Calculated properties

Task: estimate the r2SCAN result for RhPt5Sn2 (space group Pbam, no. 55).
Answer: calculated E_g^SOC 0.00 eV

Task: estimate the r2SCAN result for ThMn12 (space group I-4m2, no. 119).
Answer: calculated E_g^SOC 0.00 eV